First-principles data

Task: estimate the SOGGA result for VCrIrSi (F-43m).
Answer: D(E) averaged from about 0.4 eV below to about 0.4 eV above EF 0.529 states/eV per atom, isotropic shear modulus μ (Hill approximation) 98.62 GPa, VRH-averaged elastic modulus E 265.2 GPa, elastic constant C11 431.5 GPa, elastic constant C12 210.8 GPa and elastic constant C44 91.50 GPa

Q: What does PBEsol give for a Rh dopant on a Ti site in cubic TiCr₂ (Fd3̄m, #227) (sublattice concentration 1/8)?
A: The D(E) averaged from about 0.4 eV below to about 0.4 eV above EF is 0.883 states/eV per atom.

Task: estimate the PBEsol result for hexagonal MnIr₅Sn₆ (P6̄2m, #189) (dopants on nearby sites).
Answer: D(E) averaged from about 0.4 eV below to about 0.4 eV above EF 0.558 states/eV per atom, degree of spin polarisation around EF -18.21 %, net spin magnetisation per cell 5.704 Bohr magnetons, maximum site-projected spin moment 3.153 Bohr magnetons and E_int of the pair (< 0 for attraction) 0.298 eV

Task: estimate the PBEsol result for a neutral Nb monovacancy in cubic Nb₃Mo₁₃ (Pm3̄m, #221) (32 atoms/cell).
Answer: D(E) averaged from about 0.4 eV below to about 0.4 eV above EF 0.657 states/eV per atom

Q: What does PBEsol give for a Ga dopant on a B site (6-fold site) in hexagonal Ru₂B₃ (P6₃/mmc, #194) (sublattice concentration 1/24)?
A: The D(E) averaged from about 0.4 eV below to about 0.4 eV above EF is 0.248 states/eV per atom.

Task: estimate the HSE06 result for neutral Sn on the Ti site in cubic Ti₃SnH (Pm3̄m, #221) (35 atoms/cell).
Answer: D(E) averaged from about 0.4 eV below to about 0.4 eV above EF 0.580 states/eV per atom

Task: estimate the PBEsol result for tetragonal Sr₂MgIr₄Sb₃ (P4̄m2, #115).
Answer: D(E) averaged from about 0.4 eV below to about 0.4 eV above EF 0.515 states/eV per atom

Q: What does PBEsol give for ZrTi2Mo (P4/mmm)?
A: The D(E) averaged from about 0.4 eV below to about 0.4 eV above EF is 1.441 states/eV per atom.

Q: What does r2SCAN give for a Sc dopant on a Hf site in rhombohedral ordered Hf₁.₅Zr₀.₅C (R3̄m, #166) (sublattice concentration 1/12)?
A: The D(E) averaged from about 0.4 eV below to about 0.4 eV above EF is 0.512 states/eV per atom.

Q: What does r2SCAN give for a neutral Zn vacancy (site 2 of 2) in ZrTiIr2Co2Zn2 (P-4m2) (32-atom cell)?
A: The D(E) averaged from about 0.4 eV below to about 0.4 eV above EF is 0.392 states/eV per atom.

Q: What does PBEsol give for a Si dopant on an As site (site 2 of 2) in hexagonal Cs₂Mo₃As₃ (P6̄m2, #187) (sublattice concentration 1/12)?
A: The D(E) averaged from about 0.4 eV below to about 0.4 eV above EF is 0.599 states/eV per atom.

Task: estimate the LDA result for orthorhombic La₂Pd₃InGa₄ (C222, #21).
Answer: D(E) averaged from about 0.4 eV below to about 0.4 eV above EF 0.588 states/eV per atom

Task: estimate the PBEsol result for Pd3Al (I4/mcm).
Answer: D(E) averaged from about 0.4 eV below to about 0.4 eV above EF 0.584 states/eV per atom

Task: estimate the HSE06 result for Co substituting for Cu in LaCu2Zn2 (I4/mmm) (1 in 10).
Answer: D(E) averaged from about 0.4 eV below to about 0.4 eV above EF 0.505 states/eV per atom

Task: estimate the optB88-vdW result for a Li dopant on an Ag site in tetragonal Ag₄In (I4/m, #87) (6.25% Li substitution) (remark: doubtful).
Answer: D(E) averaged from about 0.4 eV below to about 0.4 eV above EF 0.264 states/eV per atom

Task: estimate the LDA result for rhombohedral LiSr₃IrO₆ (R3̄c, #167).
Answer: D(E) averaged from about 0.4 eV below to about 0.4 eV above EF 0.461 states/eV per atom, degree of spin polarisation around EF -28.64 % and maximum site-projected spin moment 1.025 Bohr magnetons